First-principles data

At the SevenNet-0 (machine-learned potential) level, Ba$_3$ScAlO$_6$ [Cmcm] shows a mean atomic volume of 16.1 Å^3/atom.

At the EV93 level, a neutral O vacancy in RbMgBO3 [P213] (24-atom cell) shows an optical reflectance for 589 nm light of 6.724 %, a refractive index n (λ = 589 nm) of 1.700, an extinction coefficient at 589 nm of 0.000, a refractive index n (λ = 193 nm) of 1.801 and an extinction coefficient at 193 nm of 0.221.

According to MACE-MPA-0 (machine-learned potential), HfNi$_6$Zn [P$\bar{6}$m2] has a c$_{44}$ of 55.74 GPa, a Poisson's ratio (Hill) of 0.338, a longitudinal sound velocity v$_l$ (polycrystalline) of 4.957 km/s, a polycrystalline transverse sound velocity of 2.450 km/s and a Debye temperature from elastic constants of 355.1 K.

According to OFR2, Zn$_5$CdS$_2$SeTe$_3$ [Cm] has a calculated band-gap energy of 1.08 eV.